Crystal	Symmetry	Method	Formation enthalpy [eV atom⁻¹]
Ti2V2Mo3	C2/m, no. 12	r²SCAN	-0.07
CaRhAs2	Cmcm	r²SCAN	-0.85
CeY3(BO3)4	R32, no. 155	r2SCAN+U	-3.40
Cr2AlB2	P4/mbm, no. 127	r²SCAN	-0.37